PBEsol gives Ga3Al3Sb5As (P3m1) a theoretical band gap of 0.0 eV.

Experimentally, Ba3SiSe5 (orthorhombic, Pnma) has a band gap of 2.58 eV. LDA predicts that Ba3SiSe5 (I4/mcm) has a theoretical band gap of 1.5 eV.

HSEsol+SOC predicts that Ta2AuZn (Cmm2) has a theoretical band gap of 0.0 eV.

BLYP predicts that SrMoF6 (P312) (-0.8% biaxial strain in the (11-20) plane) (remark: doubtful: the gap is so narrow that the bands may be crossed or inverted) has a theoretical band gap of 0.1 eV.

vdW-DF-cx predicts that germanium tetrafluoride (I-43m) (pressure: 2 GPa) has a theoretical band gap of 4.7 eV.

HSE06 predicts that chalcopyrite zinc tin nitride (-1% strain applied along the [001] axis) has a theoretical band gap of 1.2 eV.

M06-SX predicts that Bi2PbSnO6 (R-3) has a theoretical band gap of 2.8 eV.

WC gives SrCaNBr (R-3m) (lattice parameters set to SrCaNI values) a theoretical band gap of 1.8 eV.

TASK predicts that CdHg2ZnTe4 (R3m) has a theoretical band gap of 0.5 eV.

optB88-vdW gives pyrochlore lutetium titanate (pressure: 6 GPa) a theoretical band gap of 2.6 eV.

HISS gives GdPb3 (R-3m) a theoretical band gap of 0.0 eV.

AK13 predicts that BaGa2S2Se2 (Cccm) has a theoretical band gap of 3.1 eV.